DFT (r2SCAN) gives Ta2Zn3N3 in R-3m a plasma frequency anisotropy ω_p,mid/ω_p,max along the principal axes of 1, a flat-surface solar absorptance of 42 %, a luminous transmittance in daylight (200 nm film) of 0.00 %, a quasi-static Q_LSPR (−ε_1/ε_2) at 555 nm of 0.00, a reflectance at 555 nm of 43 % and a polarization-dependent reflectance difference (555 nm) of 19 points.